Simulation summary

Crystal, Method, Shortest bond from adsorbate Ti to surface N [Å], Shortest bond from adsorbate Ti to surface Ti [Å], Shortest bond from adsorbate I to surface Ti [Å], Shortest bond from adsorbate N to surface Ti [Å], Longest Ti-I bond length within the adsorbate [Å], I-H bond length within the adsorbate [Å]
Ti(HI)(NH)I3 adsorbed on N/Ti-terminated TiN(100), rev-vdW-DF2, 2.02, 2.85, 2.88, 2.00, 3.30, 1.64